First-principles data

| Formula | Symmetry | System | Method | Wave-like tunneling fraction of the lattice thermal conductivity at 300 K from the Boltzmann transport equation in r2SCAN with the mass of one element altered [%] | 4-phonon to total scattering rate ratio τ_4ph⁻¹/τ_tot⁻¹ for heat-carrying modes with one element's mass rescaled (phonon BTE, r2SCAN, 300 K) [%] | Λ_50 at 300 K (phonon BTE, r2SCAN, mass of one element changed) [nm] | κ_L along a at 300 K (BTE, r2SCAN, one element's mass modified) [W/m-K] | κ_l,b (300 K, BTE, r2SCAN, mass substitution on one element) [W/m-K] | Lattice thermal conductivity along the c axis at 300 K (BTE, r2SCAN, one element's mass modified) [W/m-K] |
|---|---|---|---|---|---|---|---|---|---|
| LaAl3O6 | C2/m, No. 12 | temperature: 300, mass of: Al, mass: 58.9 | Boltzmann equation in r²SCAN, with Al's mass set to 58.9 | 2.94 | 3.3 | 22.9 | 14.43 | 12.78 | 11.38 |
| ordered BeGe0.5Si0.5N2 | Pmn21, No. 31 | temperature: 300, grain: 20, mass of: Si, mass: 72.6 | Boltzmann equation in r²SCAN, with Si's mass set to 72.6 | 0.18 | 1.2 | 223.2 | 122.13 | 69.21 | 78.14 |
| MgAu2O4 | C2/c, No. 15 | temperature: 300, mass of: Mg, mass: 200.0 | Boltzmann equation in r²SCAN, with Mg's mass set to 200 | 6.34 | 14.6 | 9.9 | 3.46 | 3.44 | 4.31 |
| BaMg2Bi2 | P-3m1 | temperature: 300, mass of: Ba, mass: 40.1 | Boltzmann equation in r²SCAN+rVV10, with Ba's mass set to 40.1 | 1.00 | 9.0 | 60.7 | 5.90 | 5.90 | 5.00 |
| CePd6O8 | Fm-3m | temperature: 300, mass of: Ce, mass: 91.2 | Boltzmann equation in r²SCAN, with Ce's mass set to 91.2 | 0.84 | 4.5 | 189.0 | 34.78 | 34.78 | 34.78 |
| MgBe2S3 | Cmc21 | temperature: 300, mass of: Mg, mass: 65.4 | Boltzmann equation in r²SCAN, with Mg's mass set to 65.4 | 1.28 | 5.7 | 279.9 | 14.94 | 16.53 | 17.73 |
| Be3TeSe2 | Imm2, No. 44 | temperature: 300, mass of: Te, mass: 79.0 | Boltzmann equation in r²SCAN+rVV10, with Te's mass set to 79 | 0.24 | 9.1 | 125.9 | 82.93 | 75.74 | 78.38 |
| MgGe3O6 | P312 | temperature: 300, mass of: Mg, mass: 112.0 | Boltzmann equation in r²SCAN, with Mg's mass set to 112 | 0.64 | 2.7 | 227.5 | 27.62 | 27.62 | 17.70 |
| Mg2W3O8 | P63mc | temperature: 300, mass of: W, mass: 27.0 | Boltzmann equation in r²SCAN, with W's mass set to 27 | 1.53 | 2.0 | 71.5 | 30.33 | 30.33 | 15.41 |
| Tm2CdO2Cl4 | P-3m1, No. 164 | temperature: 300, mass of: Cd, mass: 65.4 | Boltzmann equation in r²SCAN+D4, with Cd's mass set to 65.4 | 2.00 | 8.0 | 31.9 | 10.68 | 10.68 | 0.40 |
| zinc blende aluminium antimonide | - | temperature: 300, mass of: Sb, mass: 209.0 | Boltzmann equation in r²SCAN+rVV10, with Sb's mass set to 209 | 0.51 | 20.6 | 314.2 | 45.58 | 45.58 | 45.58 |
| LiGaGe2N4 | I-42m, No. 121 | temperature: 300, mass of: Li, mass: 24.0 | Boltzmann equation in r²SCAN+rVV10, with Li's mass set to 24 | 0.22 | 1.9 | 243.9 | 71.66 | 71.66 | 71.65 |
| KLaSn2Te2O12 | P312, No. 149 | temperature: 300, mass of: K, mass: 138.9 | Boltzmann equation in r²SCAN, with K's mass set to 138.9 | 6.07 | 8.8 | 16.0 | 5.14 | 5.14 | 0.95 |
| ordered Hf0.5Zr0.5O2 | I-4m2, No. 119 | temperature: 300, mass of: Hf, mass: 91.2 | Boltzmann equation in r²SCAN, with Hf's mass set to 91.2 | 6.60 | 11.3 | 28.4 | 15.50 | 15.50 | 7.81 |
| InGa2N3 | Cmc21, No. 36 | temperature: 300, mass of: In, mass: 69.7 | Boltzmann equation in r²SCAN+rVV10, with In's mass set to 69.7 | 0.35 | 5.5 | 272.8 | 121.65 | 83.85 | 113.45 |
| Ba4PdAs2 | I-42d, No. 122 | temperature: 300, mass of: As, mass: 31.0 | Boltzmann equation in r²SCAN+rVV10, with As's mass set to 31 | 11.10 | 9.1 | 28.3 | 1.16 | 1.16 | 1.37 |